r²SCAN gives a sheet of SnMgO2 a calculated VBM–CBM gap of 2.78 eV.
GFN1-xTB (tight binding) predicts that ordered Si0.25Ge0.75 (space group P3m1) (biaxial ε∥ = +0.75%, (0001) plane) has a calculated VBM–CBM gap of 0.25 eV.
HSEsol gives ordered Na0.5Li0.5S (space group P63/mmc) a calculated VBM–CBM gap of 2.37 eV.
GGA-PBE gives ordered Sr0.5Ca0.5CoO2 (space group I4/mmm) (biaxial ε∥ = -0.75%, (110) plane) a calculated VBM–CBM gap of 0.00 eV.
GGA-PBEsol predicts that WMoN2 (space group Pmm2) (+2% biaxial strain in the (001) plane) has a calculated VBM–CBM gap of 0.00 eV.
PBE+D4 gives ordered Ga0.75Al0.25P0.25As0.75 (space group R3m) (biaxial ε∥ = -1%, (0001) plane) a calculated VBM–CBM gap of 1.02 eV.
HSE06@PBE gives Cs2RbI3 (space group I4/mmm) a calculated VBM–CBM gap of 4.70 eV.
LAK gives Ba2CuWO6 (space group Fm-3m) a calculated VBM–CBM gap of 0.00 eV.
GGA-PBE gives Sc5AlN6 (space group P31m) a calculated VBM–CBM gap of 0.69 eV.
HSE06@PBE gives LiAgNb2O6 (space group R3) (biaxial ε∥ = +1.2%, (0001) plane) a calculated VBM–CBM gap of 4.54 eV.
HSE06@PBE predicts that a 2D sheet of ordered MoS1.5Se0.5 (biaxial in-plane strain ε = +0.5%) has a calculated VBM–CBM gap of 2.24 eV.
LDA predicts that W2MnB2 (space group P4/mbm) has a calculated VBM–CBM gap of 0.00 eV.
PBE+D3(BJ) gives MgZnSiO4 (space group Imma) (+2.4% uniaxial strain along [010], other dimensions held) a calculated VBM–CBM gap of 3.01 eV.
HSE06@PBE gives NaAlTe2 (space group I4/mcm) (ε_biax = -1.5% in the (001) plane, all other strains zero) a calculated VBM–CBM gap of 1.85 eV.
r²SCAN predicts that ZrNb3N4 (space group R-3m) (at p = 6 GPa) has a calculated VBM–CBM gap of 0.00 eV.
LDA predicts that ordered Ga0.125Al0.875N (space group P3m1) (with the lattice vectors of InAl7N8) has a calculated VBM–CBM gap of 3.24 eV.
PBE0@PBE predicts that ordered Ta1.5Nb0.5O5 (space group Amm2) (at p = 3 GPa) has a calculated VBM–CBM gap of 5.55 eV.
WC predicts that Mn2Co2N (space group P4/mmm) (biaxial ε∥ = +1%, (110) plane) has a calculated VBM–CBM gap of 0.00 eV.
HSE06@PBE gives ZnSiN2 (space group R-3m) a calculated VBM–CBM gap of 3.61 eV.
rSCAN predicts that Pt8Ge3Si5 (space group Pm) (+0.5% biaxial strain in the (001) plane) has a calculated VBM–CBM gap of 0.00 eV.
LDA gives Sn3MgO4 (space group Amm2) (biaxial ε∥ = +1.6%, (001) plane) a calculated VBM–CBM gap of 0.97 eV.
GGA-PBE predicts that BaMgTe2O7 (space group Ama2) has a calculated VBM–CBM gap of 1.95 eV.
HSE predicts that ZrPtGe (space group F-43m) has a calculated VBM–CBM gap of 1.63 eV.
GGA-PBEsol gives ZrTa3Si4 (space group Pm) (+3.6% shear strain between [001] and [010]) a calculated VBM–CBM gap of 0.00 eV.
r2SCAN+rVV10 predicts that InGaZnO4 (space group R3m) (biaxial ε∥ = +0.8%, (0001) plane) has a calculated VBM–CBM gap of 1.74 eV. Experiment gives unstrained InGaZnO4 (R-3m) a band gap of 3.5 eV (single crystal).
GGA-PBEsol predicts that Nb2CuAl (space group Pmmm) (biaxial ε∥ = +1%, (001) plane) has a calculated VBM–CBM gap of 0.00 eV.
PBE+D3(BJ) gives Na4HgTl3 (space group P-4m2) a calculated VBM–CBM gap of 0.00 eV.
GGA-PBE gives Na3Ag2F5 (space group Immm) (uniaxial strain ∥ [001]: +2%) a calculated VBM–CBM gap of 0.97 eV.
AM05 gives Li4SnCO6 (space group C2) (at 16 GPa) a calculated VBM–CBM gap of 3.76 eV.
HSE06@PBE predicts that ordered Ga0.5Al0.5N (space group P3m1) (uniaxial strain ∥ [1-100]: +1.2%) has a calculated VBM–CBM gap of 3.81 eV.
LDA gives ordered Hf0.25Zr0.5Ti0.25Si2 (space group Cm) ([001], [010] shear strain component = +4.5%) a calculated VBM–CBM gap of 0.00 eV.
GGA-PBEsol gives CoSe (space group P63/mmc) (with the lattice vectors of CrSe) a calculated VBM–CBM gap of 0.00 eV.